First-principles data

CaMgO<sub>2</sub> (calcium magnesium oxide) (P4/mmm) by rigid-ion Morse (force field) → ΔE<sub>mix</sub> vs. Fm-3m CaO and Fm-3m MgO 152.5 meV atom⁻¹